compound	system	theory	remark	segregation energy from its most stable site in bulk W (negative if bound) (most stable site) [eV]
Mo at the Σ9 (114)[1-10] symmetric tilt boundary in body-centred cubic W	1.17 solute atoms/nm²	DFT-r2SCAN	this method missed its lab check	-0.20